Computed values

Crystal & Symmetry & Case & Theory & Remark & Result \\
\hline
indium zinc oxide (amorphous, 5 In per 1 Zn) & - & In atom (neighbours O at 2.05, 2.23, 2.27 and 2.30 Å; nearest metal In at 3.10 Å; 1.74 Å from the defect) with the most spin in its sphere at an O vacancy (charge +1; the missing O was bonded to 3 In and 1 Zn; nearest metals In at 1.7 Å, Zn at 2.4 Å, In at 2.7 Å, In at 2.9 Å and In at 2.9 Å) & LAK on r2SCAN geometries & a learned potential made the glass; it may ionize in a larger cell; this form is never the stable one in HSE06 & site-projected s spin magnetisation (PAW sphere) 0.140 electrons; p-orbital spin population in the atom's PAW sphere 0.058 electrons; d-orbital spin population in the atom's PAW sphere -0.004 electrons \\
Langmuir–Hinshelwood step CuCl(ad) + Al(N(CH₃)₂)3(ad) → Cu(ad) + Al(N(CH₃)₂)3Cl(ad) on Al-terminated θ-CuAl₂(001) & - & - & RPBE//rev-vdW-DF2 & the surface itself rearranges & ΔE‡ from the separately adsorbed reactants 0.99 eV \\
sulfur–bromine neutral-atom pair in isolation & - & lowest electronic state found, relative to the separate atoms & scalar-relativistic ωB97M-V & not checked against measurements & pair interaction energy at an interatomic distance of 1.8 Å -0.962 eV; pair interaction energy at an interatomic distance of 2 Å -2.448 eV \\
sublimation Al2(mmp)2Cl4(s) → Al2(mmp)2Cl4(g) & - & molecular crystal, space group P21/c, 2 formula units per primitive cell, hypothetical packing copied from the Ga analogue & r2SCAN+rVV10//rev-vdW-DF2 & the same calculation in rev-vdW-DF2 missed its lab check on differences between like compounds & static energy of sublimation ΔE_sub, phonons and molecular vibrations excluded 154.4 kJ mol⁻¹; heat of sublimation at 298 K (approximated as static energy − 2RT) 149.4 kJ mol⁻¹ \\
reaction Ru(C2H5)Cp(CO)2* → Ru(C2H4)Cp(CO)2* + H* on Ru(0001) precovered with 10.1 O per nm² & - & 1.59 nm² cell & harmonic transition-state theory on RPBE//rev-vdW-DF2 & any barrier to entering the layer is left out; may be too fast, as any rise to the separated fragments isn't counted & log10 γ (reaction probability per gas-phase collision with the surface, no blocking by the layer, 300 °C) -22.4 \\
low-density a-InGaZnO₄ (ρ = 5.53 g/cm³) & - & In atom (neighbours O at 2.11, 2.17, 2.18 and 2.27 Å; H at 1.81 Å; nearest metal Zn at 3.00 Å; 1.81 Å from the defect) at an O vacancy holding two H (charge 0; as two H on metals; the missing O was bonded to 4 In; nearest metals In at 2.1 Å, In at 2.3 Å, In at 2.3 Å, In at 2.5 Å and Zn at 3.5 Å) & HSE06 on r2SCAN geometries & such values missed their lab check, which had only other elements; a learned potential made the glass; the structure isn't a minimum in HSE06 & nuclear quadrupole interaction constant C_Q(¹¹⁵In) 111 MHz; electric field gradient asymmetry parameter 0.82 \\
ordered Sc₀.₁₂₅Al₀.₈₇₅N & Cm, monoclinic & Cl interstitial, an ordered alloy & HSE & a lower state may be missing; not converged with the cell's size; the host's gap may be too narrow; the guest may have taken a host atom's site; this method missed its lab check & (3+/2+) thermodynamic transition level above the valence band edge 0.80 eV; (3+/2+) thermodynamic transition level below the conduction band edge 4.58 eV \\
decomposition of surface-bound NHNH to surface-bound NHN and hydrogen adatom on Mo(110) & - & - & r2SCAN+rVV10//rev-vdW-DF2 & the same calculation in rev-vdW-DF2 missed its lab check & forward activation barrier from the adsorbed reactant 1.21 eV; TS energy vs. gas-phase reactant -2.79 eV \\
decomposition of surface-bound CHC to surface-bound C2 and hydrogen adatom on Cu(111) & - & - & RPBE//rev-vdW-DF2 & not checked against measurements & reaction energy E_rxn, non-interacting separate adsorbates 0.62 eV \\
zinc-blende AlAs & F-43m & F on As's site, in the growth that favours it most, with chemical potentials relative to the elements of -5.17 eV for F and -1.25 eV for As & r2SCAN with HSE06 band edges & not checked against measurements & defect formation energy at the valence band maximum (q = +2) 1.14 eV; defect formation energy at the valence band maximum (q = +1) 2.05 eV; defect formation energy at the valence band maximum (q = 0) 2.87 eV; defect formation energy at the valence band maximum (q = -1) 4.96 eV; defect formation energy at the valence band maximum (q = -2) 7.16 eV; defect formation energy at mid-gap 2.87 eV \\
Rh(CH2CHCH2) adsorbed on Rh(111) & - & - & rev-vdW-DF2 & - & net QTAIM charge on the adsorbate 0.18 e; adsorbate-induced work function change, one adsorbate per 1.01 nm² -0.79 eV; highest unscaled harmonic adsorbate frequency ω_max 3114 1/cm \\
AuAl2 & Fm-3m & Cl trapped at a vacancy of Al, Cl next to 4 Au and 6 Al, including the vacancy's formation, Cl taken from Cl2 gas, removed Al referred to the pure element & r²SCAN & not checked against measurements & energy of solution ΔE_sol (ZPE not included) 1.89 eV; zero-point-corrected energy of solution ΔE_sol 1.90 eV \\
the aqueous cleavage of the Si-O bond of Si(NH2)(OH)2-OSiH3 (a cluster model of silicon oxynitride) by F⁻ & - & 3 further explicit waters, etchant at 1 mol/L, associative path & DLPNO-CCSD(T)/CBS//B3LYP-D4 plus ωB97M-V/SMD solvation & this method missed its lab check & G_rel of the reactant complex (RC) at 25 °C, with the infinitely separated reactants set to zero 21.4 kJ mol⁻¹; G_rel of the 1st TS (forming Si–F bond, 25 °C, zero at separated reactants) 40.3 kJ mol⁻¹; ΔG_IM relative to the sum of the isolated reactants (adduct intermediate, T = 25 °C) 26.5 kJ mol⁻¹; relative free energy of TS2 at 25 °C (Si-O cleavage, separated reactants taken as zero) 64.1 kJ mol⁻¹; G(product complex) − G(separated reactants) at 25 °C 11.0 kJ mol⁻¹ \\
Cl-covered Ge(110) & - & reaction GeH4(g) + Cl* → GeH3* + HCl(g) (exchange with a surface group; the two bonds swap partners) at a surface Ge atom, 1.36 nm² cell & transition-state theory on ωB97M-V//r2SCAN+rVV10 with a CCSD(T) cluster correction & not checked against measurements; includes the strain of a crowded layer & log10 r (r in s⁻¹ per free site), from the gas phase at 1 Torr and 300 °C -19.4; log10 r (r in s⁻¹ per free site), from the gas phase at 1 Torr and 400 °C -16.1; log10 r (r in s⁻¹ per free site), from the gas phase at 1 Torr and 500 °C -13.6; lg(k/s⁻¹), adsorbed state → TS, at 300 °C -12.5; lg(k/s⁻¹), adsorbed state → TS, at 400 °C -9.1 \\
dissociative electron capture by gaseous Ge(SiH₃)₂ to form the Ge(SiH₃)⁻ anion and neutral SiH₃ & - & - & CCSD(T)//ωB97X-D3(BJ) & not checked against measurements & thermodynamic threshold energy at 0 K 0.82 eV \\
AlN(10-10), with one NH2 on each top Al and one H on each top N & - & band of the bend of NH bonded to three Al (the lower in wavenumber of 2 such; one mode per cell) at the reacting site after the step N-H* + MoO2Cl2 → N-MoO2Cl* + HCl, 0.9 nm² cell & GGA-PBEsol & the product may have lower forms & harmonic frequency 969 1/cm \\